Calculated properties

optB88-vdW predicts that HfZrN₂ [P4/mmm] has a density of states within about 0.2 eV of the Fermi level of 0.312 states/eV per atom and a mean Fermi velocity of 9.999 10⁵ m/s.
LAK predicts that W3MoC4 [Amm2] (+2.25% uniaxial strain along [100], other dimensions held) has a density of states within about 0.2 eV of the Fermi level of 0.140 states/eV per atom.
GGA-PBEsol predicts that InLiO [P4/mmm] (at 5 GPa) has a density of states within about 0.2 eV of the Fermi level of 0.139 states/eV per atom.
GGA-PBE gives L12 LuAl₃ a density of states within about 0.2 eV of the Fermi level of 0.342 states/eV per atom, a Drude plasma energy (mean over directions) of 6.052 eV and a resistivity times mean free path, ρλ (mean over directions) of 12.42 10⁻¹⁶ Ω m².
LDA gives CsCl-type RuSi [Pm3̄m] a density of states within about 0.2 eV of the Fermi level of 0.130 states/eV per atom.
GGA-PBEsol gives NbWS₄ [Cm] ((100)-plane biaxial strain: +1.2%) a density of states within about 0.2 eV of the Fermi level of 0.440 states/eV per atom.
LDA gives a sheet of Ti₂SSe₃ (uniaxial strain of +0.75% in the sheet plane, transverse to the shortest primitive vector) (remark: doubtful) a density of states within about 0.2 eV of the Fermi level of 0.247 states/eV per atom.
GGA-PBE predicts that LuNi₄Sn [F4̄3m] ((001)-plane biaxial strain: +0.5%) has a density of states within about 0.2 eV of the Fermi level of 0.894 states/eV per atom, an energy relative to the unstrained cell of 0.322 meV/atom and a mean in-plane stress, positive in tension of 0.821 GPa.
GGA-PBEsol gives MgAg₆ [I4/mmm] (+0.5% [100] uniaxial strain) a density of states within about 0.2 eV of the Fermi level of 0.281 states/eV per atom, an energy relative to the unstrained cell of 0.084 meV/atom and a uniaxial stress, positive in tension of 0.207 GPa.
GGA-PBE gives ZrTiCoSi2 [I-4m2] a density of states within about 0.2 eV of the Fermi level of 0.869 states/eV per atom, a spin polarisation near the Fermi level of 39.36 % and a largest spin moment on one atom of 0.752 μB.
GGA-PBEsol gives HfMo2N3 [P-3m1] a density of states within about 0.2 eV of the Fermi level of 0.523 states/eV per atom.
GGA-PBE predicts that awaruite (Ni₃Fe) (+0.5% [001] uniaxial strain) has a density of states within about 0.2 eV of the Fermi level of 0.723 states/eV per atom, a spin polarisation near the Fermi level of -57.61 % and a largest spin moment on one atom of 2.817 μB. In the lab, unstrained Ni3Fe (Cu3Au type, Pm-3m) shows an ordered moment of 2.97 μB (for Fe, ordered, neutron diffraction).